We ran RPBE on a (010) slab of zirconium phosphide (ZrP₂) (space group Pnma) (7.0 Å thick film) (remark: doubtful: it includes the strain energy of another functional's geometry) and found that its γ_surf is 1.25 J m⁻².
When Ca-site Cd in calcium germanide (CaGe₂) (space group P3̄m1) (on 1 of 9 sublattice sites) is calculated with MACE-MPA-0 (machine-learned potential), the substitution energy E_sub is 1.89 eV.
When Ta2Nb4O15 (space group Cm) is calculated with r2SCAN, the theoretical band gap Eg is 3.13 eV.
When a freestanding sheet of NbWS₃Se is calculated with PBEsol (remark: doubtful), the N(E) within ~0.4 eV of EF is 0.480 states/eV per atom.